DFT results

Q: What does DFT (r2SCAN) give for LiAlAs2O7 (#5) (temp. 600 K)?
A: The lattice thermal conductivity within one 100 nm grain (a) is 2.5 W/(m K), the lattice thermal conductivity within one 100 nm grain (b) is 2.2 W/(m K) and the lattice thermal conductivity within one 100 nm grain (c) is 2.7 W/(m K).

Q: What does r2SCAN+rVV10 give for SnGeTe3 (#162) (temp. 300 K) (remark: metallic, and in good metals electrons carry most of the heat; the lattice part leaves out scattering by electrons, so may be too high)?
A: The lattice thermal conductivity within one 100 nm grain (a) is 1.7 W/(m K), the lattice thermal conductivity within one 100 nm grain (b) is 1.7 W/(m K) and the lattice thermal conductivity within one 100 nm grain (c) is 0.65 W/(m K).

Task: estimate the DFT (r2SCAN) result for Sc2TiO5 (#36) (temp. 300 K).
Answer: lattice thermal conductivity within one 100 nm grain (a) 6.5 W/(m K), lattice thermal conductivity within one 100 nm grain (b) 4.7 W/(m K) and lattice thermal conductivity within one 100 nm grain (c) 5.8 W/(m K)

Task: estimate the DFT (r2SCAN) result for β-tungsten monoboride (#63) (temp. 600 K) (remark: metallic, and in good metals electrons carry most of the heat; by r2SCAN, their part is 56 W/(m K) at 300 K; the lattice part leaves out scattering by electrons, so may be too high).
Answer: lattice thermal conductivity within one 100 nm grain (a) 8.5 W/(m K), lattice thermal conductivity within one 100 nm grain (b) 9.3 W/(m K) and lattice thermal conductivity within one 100 nm grain (c) 11 W/(m K)

Q: What does DFT (r2SCAN) give for ZrSn2O6 (#162) (temp. 300 K)?
A: The lattice thermal conductivity within one 100 nm grain (a) is 9.7 W/(m K), the lattice thermal conductivity within one 100 nm grain (b) is 9.7 W/(m K) and the lattice thermal conductivity within one 100 nm grain (c) is 9.0 W/(m K).

Q: What does DFT (r2SCAN) give for tantalum pentoxide (#8) (temp. 600 K)?
A: The lattice thermal conductivity within one 100 nm grain (a) is 1.7 W/(m K), the lattice thermal conductivity within one 100 nm grain (b) is 1.4 W/(m K) and the lattice thermal conductivity within one 100 nm grain (c) is 2.1 W/(m K).

Task: estimate the DFT (r2SCAN) result for FeRuTe4 (#10) (temp. 300 K).
Answer: lattice thermal conductivity within one 100 nm grain (a) 9.8 W/(m K), lattice thermal conductivity within one 100 nm grain (b) 11 W/(m K) and lattice thermal conductivity within one 100 nm grain (c) 8.7 W/(m K)

Q: What does DFT (r2SCAN) give for RhAsS (Pca21) (at 300 K)?
A: The lattice thermal conductivity within one 100 nm grain (a) is 13 W/(m K), the lattice thermal conductivity within one 100 nm grain (b) is 11 W/(m K) and the lattice thermal conductivity within one 100 nm grain (c) is 15 W/(m K).